First-principles data

formula & symmetry & system & method & remark & result \\
\hline
the gas-phase dissociation AlMe(OH)2⁻ → Al(OH)2 + CH3⁻ & - & - & ωB97M-V//ωB97X-D3(BJ) & not checked against measurements; the ion is at best metastable & dissociation energy (T = 0 K) 3.46 eV \\
clean Rh(111) surface & - & surface Rh atom (bonded to 9 Rh, and to O of the adsorbate; 0.1 Å above the adsorbate-free surface's top heavy atom; one of 4 alike) beside reacted H2O2 (split into O (on Rh) and H2O (on Rh)), coverage = 1.01/nm2 & r2SCAN ΔSCF on r2SCAN+rVV10 geometries & other products may be lower & Rh 3d5/2 BE (vs. EF, one-point calibration to experiment) 307.13 eV; rhodium 3d5/2 core-electron binding energy shift (ΔCEBE) from the same level in the substrate -0.09 eV; initial-state contribution to the Rh 3d5/2 core-level shift relative to the substrate peak -0.23 eV; ΔBE_final(Rh 3d5/2) vs. substrate peak 0.14 eV \\
Ga-substituted AlN in the layered hexagonal phase, kept flat, with Ga at 8.33% cation-site occupancy & - & zero pressure, one Al44Ga4N48 SQS & HSE06 on r2SCAN+rVV10 geometries & not checked against measurements & highest occupied level relative to that of the wurtzite phase, aligned at the anions 1.14 eV; conduction-band offset relative to the wurtzite phase, aligned at the anions 0.30 eV \\
the gas-phase ion-pair formation e⁻ + ZrCl3(Me-amd) → ZrCl2(Me-amd)⁺ + Cl⁻ + e⁻ & - & Me-amd: N,N'-dimethylacetamidinato & PBE0-D3(BJ)//ωB97X-D3(BJ) & not checked against measurements & thermochemical threshold at 0 K 7.00 eV \\
Cr diffusion along the Σ9 (221)[1-10] symmetric tilt grain boundary in fcc Au & - & - & PBEsol & the same calculation in r2SCAN missed its lab check & energy of substitutional Cr above the most favourable Cr configuration there 0.00 eV; energy difference between the substitutional Cr–vacancy pair on Au sites and the most stable state of Cr there 0.59 eV; energy of interstitial or interstitialcy Cr above the most favourable Cr configuration there 0.89 eV \\
Ag at the Σ5 (210)[001] symmetric tilt grain boundary in bcc Mo & - & substituting on the most compressed Mo site, one solute atom per 0.89 nm² & r2SCAN & this method missed its lab check & segregation energy from substitutional solution in bulk molybdenum (negative when the solute is bound) -0.52 eV \\
bare (100) face of TiN & - & inhibitor layer of acetic acid (bound by AcOH → C2H3O2* + ½ H2), in-plane cell area 1.78 nm² & rev-vdW-DF2//r2SCAN+rVV10 & r2SCAN+rVV10 missed its lab check on layers' densities and losses & θ_sat, until sites run out or further molecules gain over 1.5 eV less than the first 5.6 molecules per nm² \\
monoclinic HfO2 & P21/c & Ti on Hf's site, charge -1, spin 1/2, about C1 symmetry, nucleus: Ti with 7 O at 2.03 to 2.32 Å, part of the defect and with the most spin & DD-PBE0 on HSE06 geometries & - & spin density integrated over the atom's Voronoi cell 0.901 electrons \\
a 4-atom Co cluster on monolayer WS2 & - & lowest form found, unreacted with the surface & HSE06+D3(BJ)//r2SCAN+rVV10 & the same calculation in r2SCAN+rVV10 missed its lab check & cluster binding energy per atom vs. separated adatoms on the surface (positive = bound) 0.61 eV; mean adsorption energy per atom relative to free atoms (positive = exothermic) 1.82 eV \\
anatase TiO2:Si (1 Si_Ti per 8 f.u.) & - & P-42m phase, (001) film, biaxial strain of 0% & LDA & not checked against measurements & calculated band gap 1.77 eV \\
gaseous SiEt(NMe2)2 & - & name: bis(dimethylamido)(ethyl)silicon & binary-encounter-Bethe (BEB) theory on Hartree-Fock orbitals with an ωB97M-V threshold & not checked against measurements & electron-impact ionization rate constant (Maxwellian EEDF, Te = 2 eV) 1.2e-15 m³/s; electron-impact ionization rate constant (Maxwellian EEDF, Te = 3 eV) 6.6e-15 m³/s; electron-impact ionization rate constant (Maxwellian EEDF, Te = 5 eV) 3.5e-14 m³/s; electron-impact ionization rate constant (Maxwellian EEDF, Te = 10 eV) 1.7e-13 m³/s \\
the gas-phase ion-pair formation e⁻ + N2H2 → NH⁺ + NH⁻ + e⁻ & - & parent molecule: diazene & r2SCAN-D4//ωB97X-D3(BJ) & not checked against measurements; a ground state's spin is unsure & thermochemical threshold at 0 K 18.24 eV \\
rhombohedral IGZO & R3m & Mg_In defect & r2SCAN with HSE06 band edges + a polaron self-interaction correction & may be too deep; a charge may not be stable; the host's gap may be too narrow; the carriers probably lie mostly on the host's atoms; this method missed its lab check & acceptor ionization energy (−/0) 0.61 eV; charge-state transition level (−/0) under the CBM 2.42 eV \\
α-cristobalite SiO2(101) with a single-silanol density of 4.9 nm⁻² & - & band of the Si-O stretch of OH bonded to Si (mixed with the bend of OH bonded to Si; motion of the slab's own bonds; 4 modes per cell) at the reacting site before the step O-H* + GaMe3 → O-GaMe2* + CH4, 1.6 nm² per periodic cell & rev-vdW-DF2 & - & d_avg of the bonds involved in the stretching mode 1.644 Å \\
atomic H adsorbed on Si-terminated C54-TiSi2(111) precovered with 4.4 CH3CH(CH3)O per nm² & - & slab cell with a surface area of 1.36 nm² & optB88-vdW//rev-vdW-DF2 & the same calculation in rev-vdW-DF2 missed its lab check on clean surfaces; the surface itself rearranges; the layer has a lower arrangement that the search missed; the search may have missed a lower arrangement of the layer & E_form (ref. H2(g)) -0.40 eV; adsorption energy penalty vs. the clean surface (positive = weaker binding) -0.15 eV \\
Ti-doped monoclinic ZrO2 (P21/c) with 6.25% of cation sites substituted & - & +1% biaxial strain relative to the polar phase's (111) plane, lowest-energy orientation for this phase, one Zr30Ti2O64 SQS cell & PBEsol & not checked against measurements & energy above the polar Pca2_1 film 11.6 meV per formula unit \\